Computed values

formula & space group & method & result \\
\hline
Cs7Zn12InSe16(-111) surface & P1, triclinic & r2SCAN+rVV10 & surface energy 0.37 J/m2 \\
VRe2N2 & P63/mmc, hexagonal & DFT (r2SCAN) & theoretical band gap 0.00 eV \\